Computed values

Q: What does MACE-MPA-0 (machine-learned potential) give for AsC₂Hf₄Sn (P-6m2)?
A: The formation energy from the elements is -0.9 eV/atom.

Task: estimate the PET-OMat-S (machine-learned potential) result for N₃Ti₂W₂ (I4/mmm).
Answer: formation energy from the elements -1.0 eV/atom

Task: estimate the MS2 result for AgCuGa₂O₄ (P2/m) (remark: doubtful: it includes the strain energy of another functional's geometry).
Answer: formation energy from the elements -1.3 eV/atom

Task: estimate the SCAN result for AlBaCaPt (R3m) (remark: doubtful: it includes the strain energy of another functional's geometry).
Answer: formation energy from the elements -0.8 eV/atom